First-principles data

Q: What does r²SCAN+rVV10 give for TiC(100) [Fm-3m]/Nb6C5(11-1) [C2/m]?
A: The work of separation (WoS) is 3.09 J m-2, the minimum atom–atom distance between film and substrate is 2.08 Å and the CPD is 0.98 eV.

Task: estimate the r²SCAN+rVV10 result for Os(0001) in contact with Al2SiO5(101) (andalusite structure) (remark: this method failed a lab check: a work of adhesion's change between two substrates).
Answer: interfacial cleavage energy 1.02 J m-2, adhesion energy Wad (capped at twice the metal's surface energy) 1.02 J m-2 and contact angle 136 °

Q: What does r²SCAN+rVV10 give for Pd(111) on KBr(001) (rock salt structure)?
A: The interface distance d_int is 2.78 Å.

Q: What does r²SCAN+rVV10 give for LaH2(111) [Fm-3m]/PoO2(111) [Fm-3m] (remark: this method failed a lab check: work of separation)?
A: The work of separation (WoS) is 2.61 J m-2.